Crystal  Space group  System  Method  Remark  E$_{f}$ [eV]
parascandolaite (KMgF$_{3}$)  -  neutral F vacancy, 40-atom cell, from the pure elements  PBE+D3  doubtful: it includes the strain energy of another functional's geometry  7.45
Hf$_{2}$ZrSe$_{6}$  P$\bar{3}$m1  neutral Zr vacancy, 36-atom cell, from the pure elements  PBE+D3(BJ)  -  7.09